Calculated properties

Compound & Symmetry & Functional & Remark & Result \\
\hline
BaCo$_{3}$Pb$_{2}$ & No. 191 & HSE & doubtful: the cell isn't fully relaxed & elastic constant C13 35.82 GPa; elastic constant C33 97.68 GPa; elastic constant C44 15.08 GPa; highest zone-centre vibration of the computed cell 175.6 cm⁻¹; largest spin moment on one atom 2.109 μB; Poisson's ratio (Hill average) 0.380 \\
FeCo$_{4}$ZnGa$_{2}$ & No. 123 & LDA & - & elastic constant C13 192.6 GPa; elastic constant C33 292.4 GPa; elastic constant C44 148.8 GPa; highest zone-centre vibration of the computed cell 311.7 cm⁻¹; largest spin moment on one atom 2.646 μB; magnetocrystalline anisotropy (positive for an easy axis) 0.004 meV/atom \\